First-principles data

Task: estimate the rev-vdW-DF2 result for the loss of one H atom from adsorbed NH3 to the Mo(110) surface, leaving NH2* and H*, at a CO precoverage of 12.5 per nm² (supercell area of 1.12 nm²) (remark: this method missed its lab check on clean surfaces' barriers).
Answer: reverse activation barrier from the separately adsorbed products 1.21 eV

Task: estimate the RPBE//rev-vdW-DF2 result for the reaction CH3CH2OH* → CH3CH2O* + H* on Ru(0001) precovered with 3.1 Me-amd per nm² (1.59 nm² cell, Me-amd: N,N'-dimethylacetamidinate).
Answer: reverse activation barrier from the separately adsorbed products 1.01 eV

Q: What does rev-vdW-DF2 give for H2(ads) → 2 H(ads) on Rh(211) covered with 2.8 CH2CHCH2 nm⁻² (supercell area of 1.07 nm²) (remark: this method missed its lab check on clean surfaces' barriers; the barrier may be too high, as the path starts above the reactants' lowest state)?
A: The reverse activation barrier from the separately adsorbed products is 0.84 eV, the energy of the activated complex relative to the reactant in the gas phase is -0.04 eV and the ΔE_a,app (covered − clean), with gas-phase reference states is 0.54 eV.

Q: What does RPBE//rev-vdW-DF2 give for the reaction SiH2Cl2* → SiH2Cl* + Cl* on Si-terminated MnP-type RhSi(011) (axes b < a < c) precovered with 4.4 CH2CHCH2 per nm² (1.58 nm² cell) (remark: the layer rearranges into a higher form than its reference, and a lower one may exist; the barrier may be too high, as the path starts above the reactants' lowest state)?
A: The reverse activation barrier from the separately adsorbed products is 2.63 eV.

Q: What does RPBE//rev-vdW-DF2 give for the reaction Si3H8* + Cl* → SiH3SiH2SiH2* + HCl* on Ru/Si-terminated CsCl-type RuSi(110) precovered with 7.2 Cl per nm² (supercell area of 0.97 nm²) (remark: an adsorbed state may be short-lived; the surface itself rearranges; the layer rearranges into a higher form than its reference, and a lower one may exist; the barrier may be too high, as the path starts above the reactants' lowest state; the barrier may be too low, as DFT didn't follow the whole path)?
A: The reverse activation barrier from the separately adsorbed products is 1.08 eV.

Task: estimate the RPBE//rev-vdW-DF2 result for SiH3CH3* → CH3* + SiH3* on the (100) face of CoSi, Co/Si-terminated, with 3.4 CH2CHCH2 nm⁻² preadsorbed (supercell area of 1.17 nm²) (remark: the layer rearranges into a higher form than its reference, and a lower one may exist).
Answer: reverse activation barrier from the separately adsorbed products 0.93 eV and energy of the activated complex relative to the reactant in the gas phase 2.02 eV

Q: What does rev-vdW-DF2 give for the decomposition of adsorbed SiF4 to adsorbed SiF3 and adsorbed F on silicon-terminated tetragonal WSi2(112) with 9.6 preadsorbed fluorine atoms per square nanometer (supercell area of 1.24 nm²) (remark: this method missed its lab check on clean surfaces' barriers; the surface itself rearranges; the layer rearranges into a higher form than its reference, and a lower one may exist; an adsorbed state may be short-lived; may include a further rebuilding of the surface)?
A: The reverse activation barrier from the separately adsorbed products is 1.33 eV.

Task: estimate the RPBE//rev-vdW-DF2 result for the dissociation step O2(a) → 2 O(a) over Ir(111) with a Cp ligand density of 1.9 nm⁻² (supercell area of 1.61 nm²) (remark: the layer has a lower arrangement that the search missed).
Answer: reverse activation barrier from the separately adsorbed products 2.01 eV

Task: estimate the r2SCAN+rVV10//rev-vdW-DF2 result for the surface step SiH3CH3* → CH3* + SiH3* on Si-terminated tetragonal MoSi2(112) with a preadsorbed C6H6 coverage of 1.8 nm⁻² (supercell area of 1.65 nm²) (remark: the same calculation in rev-vdW-DF2 missed its lab check on clean surfaces' barriers; an adsorbed state may be short-lived).
Answer: reverse activation barrier from the separately adsorbed products 2.25 eV

Task: estimate the r2SCAN+rVV10//rev-vdW-DF2 result for CH2* → CH* + H* on Al/Rh-terminated RhAl(110) with 5.9 preadsorbed Al(CH3) per nm² (supercell area of 1.01 nm²) (remark: the same calculation in rev-vdW-DF2 missed its lab check on clean surfaces' barriers; an adsorbed state may be short-lived; the surface itself rearranges; only an estimate, as no saddle converged).
Answer: reverse activation barrier from the separately adsorbed products 1.08 eV

Q: What does optB88-vdW//rev-vdW-DF2 give for the reaction SiH2Cl2* → SiH2Cl* + Cl* on Si-terminated TaSi2(10-12) precovered with 9.2 Cl per nm² (1.53 nm² cell) (remark: the same calculation in rev-vdW-DF2 missed its lab check on clean surfaces' barriers; the surface itself rearranges; the layer rearranges into a higher form than its reference, and a lower one may exist; an adsorbed state may be short-lived; the layer has a lower arrangement that the search missed; counts from the reactant's rearranged layer; the top may be too high, as its layer is in a higher form than the reactant's; may include a further rebuilding of the surface; the layer is metastable; only an estimate, as no saddle converged)?
A: The reverse activation barrier from the separately adsorbed products is 1.81 eV.

Task: estimate the RPBE//rev-vdW-DF2 result for the reaction Si3H8* → SiH3SiHSiH3* + H* on Ni/Si-terminated NiSi(111) precovered with 1.9 (Cp) per nm² (1.54 nm² cell) (remark: the saddle has no imaginary mode on a rigid slab; getting through the layer probably has a higher barrier).
Answer: reverse activation barrier from the separately adsorbed products 1.63 eV and energy of the activated complex relative to the reactant in the gas phase 0.61 eV

Task: estimate the RPBE//rev-vdW-DF2 result for the reaction SiH4* → SiH3* + H* on Si-terminated NbSi2(10-12) precovered with 5.2 I per nm² (1.53 nm² cell) (remark: the layer rearranges into a higher form than its reference, and a lower one may exist; an adsorbed state may be short-lived; the surface itself rearranges).
Answer: reverse activation barrier from the separately adsorbed products 0.82 eV

Task: estimate the RPBE//rev-vdW-DF2 result for cleavage of SiHCl3* into SiHCl2* + Cl* on a CoSi2(111) slab terminated by Si and pre-covered by 1.3 diisopropylacetamidinate per nm² (1.49 nm² cell, iPr-amd: N,N'-diisopropylacetamidinate).
Answer: reverse activation barrier from the separately adsorbed products 1.94 eV and energy of the activated complex relative to the reactant in the gas phase 2.38 eV

Q: What does RPBE//rev-vdW-DF2 give for the reaction AlH(CH3)2* → AlH(CH3)* + CH3* on Al-terminated θ-CuAl2(001) precovered with 2.2 dmap per nm² (1.83 nm² cell, dmap: 1-dimethylamino-2-propoxide) (remark: the surface itself rearranges; the layer rearranges into a higher form than its reference, and a lower one may exist)?
A: The reverse activation barrier from the separately adsorbed products is 1.42 eV and the energy of the activated complex relative to the reactant in the gas phase is 0.94 eV.

Task: estimate the rev-vdW-DF2 result for the reaction Ni(CH2CHCH)* → Ni* + CH2CHCH* on Ni-terminated δ-Ni2Si(100) (axes b < a < c) precovered with 8.6 SiCl per nm² (supercell area of 1.05 nm²) (remark: this method missed its lab check on clean surfaces' barriers; the layer rearranges into a lower form than its reference; the surface itself rearranges; the layer rearranges into a higher form than its reference, and a lower one may exist; the layer has a lower arrangement that the search missed; the barrier may be far too high, as the path may not begin at the reactant's lowest pose; the saddle has no imaginary mode on a rigid slab).
Answer: reverse activation barrier from the separately adsorbed products 0.70 eV